Computed values

| Compound | Space group | Case | Method | Remark | Electronic density of states near the Fermi level (within about 0.4 eV) [states/eV per atom] |
|---|---|---|---|---|---|
| monoclinic Ag3Au7 | C2/m, monoclinic | Cd_Ag defect (next to 2 Ag and 10 Au), 16.7% Cd | DFT-r2SCAN | doubtful: the k-mesh, or the interpolation on it, may be too coarse | 0.249 |
| hexagonal AgLa2Si3 | P-6m2, hexagonal | neutral O_i defect, 24-atom cell | OFR2 | - | 0.478 |
| MgCu6Si2 | P4/mmm | neutral Mg interstitial, 36-atom cell | DFT-r2SCAN | - | 0.266 |
| AlB2 | P6/mmm | Ge substituting for Al, 1 in 8 | DFT-r2SCAN | - | 0.118 |